First-principles data

[HSE06+D3] SmAlH6 [#166] (remark: 4f levels left out): theoretical minimum direct energy gap = 3.78 eV
[HSE06] MgFe2PdO6 [#146]: theoretical minimum direct energy gap = 2.49 eV